Computed values

the reaction Ir(EtCp)(chd)* + O* → Ir(cyclo[CH2CHCHCHCHCH])(EtCp)* + OH* on Ir(111) precovered with 5.0 O per nm², 1.61 nm² cell, chd: 1,3-cyclohexadiene / harmonic transition-state theory on r2SCAN+rVV10//rev-vdW-DF2 (remark: the same calculation in rev-vdW-DF2 missed its lab check on clean surfaces' barriers; an adsorbed state may be short-lived; may be too fast, as any rise to the separated fragments isn't counted) / lg(kf/s⁻¹) at 200 °C, site-normalised, unit coverages: 1.0 / lg(kf/s⁻¹) at 300 °C, site-normalised, unit coverages: 3.1 / lg(kf/s⁻¹) at 400 °C, site-normalised, unit coverages: 4.6
H2O(ads) → OH(ads) + H(ads) on Ru(0001) at a CH3 precoverage of 6.9 nm⁻², simulation cell of 1.02 nm² in the surface plane / harmonic transition-state theory on RPBE//rev-vdW-DF2 (remark: the reactant is unbound in this method, so this means little) / base-10 logarithm of the forward reaction rate constant in s⁻¹ at 200 °C: 7.7 / base-10 logarithm of the forward reaction rate constant in s⁻¹ at 300 °C: 8.5 / base-10 logarithm of the forward reaction rate constant in s⁻¹ at 400 °C: 9.1